Calculated properties

Task: estimate the LDA result for PbSiC2 (P-3m1) (on the lattice of GeSiC2).
Answer: DOS near EF (about ±0.2 eV) 0.397 states/eV per atom